PBEsol on HSE06 geometries gives Ti on Hf's site next to interstitial H in HfO2 [Pca21] (charge -3, spin 1, about C1 symmetry, nucleus: Hf with 7 O at 2.06 to 2.23 Å, 3.37 Å from the atom with the most spin) (remark: hardly checked against measurements for such a metal; the electron may be partly the host's own; the isotropic part lacks core polarization) a ¹⁷⁷Hf isotropic hyperfine parameter a_iso of 3.51 MHz and an axial part (A∥ − A_iso)/2 of the ¹⁷⁷Hf hyperfine tensor of 0.16 MHz.
PBEsol on HSE06+D3(BJ) geometries predicts that an O dangling bond (backed by two Al) (charge +1; 0.1 Å into the amorphous Al2O3 from the interface; nearest its centre are O at 0.0 Å, S at 1.5 Å and Al at 1.9 Å) in a stack of single-layer MoS2 with an amorphous Al2O3 overlayer (remark: atoms' shifts narrowly missed their lab check; one small model of the interface; includes a wider rearrangement of the stack; atoms move off their sites; the defect has rebonded away from its first site) has a defect-induced initial-state Al 2p core-level shift for one atom 3.5 Å from the defect center of 0.48 eV, a defect-induced initial-state O 1s core-level shift for one atom 3.5 Å from the defect center of 0.02 eV, a defect-induced initial-state Mo 3d core-level shift for one atom 3.6 Å from the defect center of 0.24 eV and a defect-induced initial-state O 1s core-level shift for one atom 3.6 Å from the defect center of 0.31 eV.
PBEsol ΔSCF on r²SCAN+rVV10 geometries predicts that an N atom (bonded to 2 C and Hf, and to Si of the surface) of intact adsorbed Hf(NEtMe)4 on am-SiO2 with a surface F concentration of 4.1 at./nm² (at a coverage of 0.69/nm²) (remark: its lab check passed, but had no case like this; one small patch, and a learned potential made the glass; the surface is metastable, as it has a lower form) has a binding energy Eb of the nitrogen 1s level with respect to the vacuum level of the surface without adsorbates (calibrated to one measured line) of 404.88 eV.
r2SCAN gives a-InGaZnO (In:Ga:Zn = 1:1:2) with one O atom replaced by F (host O site with Zn/In/Zn/In neighbours originally at 1.98/2.11/2.13/2.21 Å) (remark: a learned potential made the glass; not checked against measurements; one site in one model) a Fermi level, counted upwards from the conduction band minimum, at which the ion takes two electrons and parts into a neutral O vacancy and a distant ion (charge +1) of 0.83 eV.
RPBE//rev-vdW-DF2 predicts that Ni adatom formation via Ni(CH3NC(CH3)NCH2)* → Ni* + CH3NC(CH3)NCH2* on the Al-terminated (100) face of NiAl (remark: the saddle has no imaginary mode on a rigid slab; an earlier saddle may be higher) has an activation barrier relative to the adsorbed reactant of 0.96 eV.
BEEF-vdW on rev-vdW-DF2 geometries predicts that an ordered monolayer of the carboxylic acid C13H26O2 (R-COOH → RCOO* + ½ H2, R = dodecyl) on bare (100) surface of ZrN (remark: not checked against measurements; a small difference, which magnifies errors) has an energy change per molecule added on taking the packing density from 3.18 to 3.82 per nm² (negative if energy is released) of -3.6 eV and an energy change per molecule added on taking the packing density from 3.82 to 4.77 per nm² (negative if energy is released) of -3.2 eV.
r²SCAN with HSE06 band edges gives nickel substituting for magnesium in MgZn7Se8 [F-43m] (ordered alloy) (remark: this method missed its lab check) a most positive thermodynamically stable charge state of 1 e and a lowest stable net charge of -1 e.
HSE06 predicts that the V_PF complex close to the Al2O3/InP(001) (In-terminated) interface (interface 1 (cation-terminated upper (001) face of InP under Al2O3), 2.0 Å into InP) (remark: one site in one model; includes a wider rearrangement of the stack; its depth differs with its charge; not checked against measurements) has an Eb(F) at constant q = +1 (vs. free F atom, Eb > 0 means bound) of 4.11 eV, an Eb(F) at constant q = 0 (vs. free F atom, Eb > 0 means bound) of 5.27 eV, a BE w.r.t. free F atom (positive = bound, midgap EF in InP) of 4.73 eV and a BE w.r.t. free F atom (positive = bound, EF at InP CB edge) of 5.21 eV.
ωB97X-D3(BJ) predicts that gaseous W(CO)4(PMe3)⁺ (doublet, cation of: tetracarbonyl(trimethylphosphine)tungsten) has a shortest central atom–ligand distance d(W–C) of 1.990 Å, a longest W–C distance from the central atom to a ligand of 2.107 Å, an interatomic distance d(W-P) of 2.509 Å, a smallest C–W–C bond angle of 90 degrees, a maximum C-W-C angle of 177 degrees and a smallest angle between W–C and W–P bonds at the same W atom of 89 degrees.
a mean-field microkinetic model on r²SCAN+rVV10//rev-vdW-DF2 (worse than guessing on published processes) predicts that thermal ALD of Ru on Ru(10-11) from Ru(acac)2(CO)2, then O3 (doses: 10 Pa for 2 s then 100 Pa for 10 s, with 5 s purges, acac: acetylacetonate) (remark: this model missed its lab check; the precursor already loosens a ligand as it lands; the model has no sink for the precursor's carbon, so any that stays limits growth; saturation is unsure, as dense layers rebuild the surface) has a lower limit of the ALD temperature window (scanned from 50 to 400 °C) of 150 °C.
r²SCAN on HSE06 geometries gives manganese substituting for aluminum in alpha-alumina [R-3c] (charge -1, spin 5/2, about C3 symmetry, nucleus: Al with 6 O at 1.90 to 1.93 Å, 2.76 Å from the atom with the most spin) (remark: the isotropic part lacks core polarization) a ²⁷Al Fermi contact coupling A_iso of -0.45 MHz and a ²⁷Al anisotropic hyperfine constant b (A∥ = a + 2b) of 0.86 MHz.
optB86b-vdW on r²SCAN geometries predicts that Ta on Si's site in Mo3Si [Pm-3n] (remark: not checked against measurements) has a dissolution energy of Ta with elemental bulk Ta and Si as reference states of 1.87 eV.
DD-PBE0 on HSE06 geometries predicts that a complex of titanium substituting for aluminum and silicon substituting for aluminum in 2H-aluminum nitride (charge 0, spin 1, about C1 symmetry, nucleus: Ti with 4 N at 2.06 to 2.18 Å, part of the defect and with the most spin) has a local spin population from Voronoi analysis of 1.591 electrons.
r²SCAN+rVV10 predicts that trimethylgallium (TMGa) on clean Re(0001) (molecular adsorbate, areal density 0.95 nm⁻²) (remark: at best metastable, as a reacted form is lower in r2SCAN+rVV10) has an E_def,surf of 0.20 eV, an adsorbate distortion energy of 0.65 eV, an adsorbate-surface interaction energy E_int at the adsorbed geometry of -2.72 eV and a nonlocal dispersion contribution to the adsorption energy of -0.66 eV.
r2SCAN predicts that nickel diffusing by the vacancy mechanism in niobium disilicide [P6_222] (replacing niobium, with a niobium-site vacancy as its partner) has a Bader charge on Ni at the saddle point of -0.20 e, a local magnetic moment on Ni in the transition state of 0 Bohr magnetons, a V_rel (saddle point) of -2.3 Å3, a closest Ni-Si contact in the saddle-point configuration of 2.43 Å and a closest Ni-Nb contact in the saddle-point configuration of 2.91 Å.
r2SCAN gives Ga on Si's site in TaSi2 [P6222] a Ga Bader charge of -0.16 e, a Ga magnetic moment of 0 Bohr magnetons, a defect relaxation volume of 2.8 Å3, a shortest Ga-Si interatomic distance of 2.57 Å and a shortest Ga-Ta interatomic distance of 2.64 Å.